{"formula": "ordered Cd0.2Hg0.8S0.2Se0.8", "sg": "No. 44", "xc": "mBJ", "reciprocal of the direction-averaged inverse hole effective mass [m0]": 0.144}